DFT results

DFT-HSE06 gives interstitial-type H defect near the interface of a monoclinic HfO2(001) layer on non-crystalline SiO2 (in monoclinic HfO2, 4.7 Å from interface 1, bonded to 1 O in the +1 charge state and to 3 Hf in the -1 charge state) (remark: one site in one model; this method missed its lab check) a transition level above valence band of monoclinic HfO2 (+1/-1) of 4.04 eV, a transition level below conduction band of monoclinic HfO2 (+1/-1) of 1.65 eV, a transition level above valence band of amorphous SiO2 (+1/-1) of 4.59 eV and a transition level below conduction band of amorphous SiO2 (+1/-1) of 2.88 eV.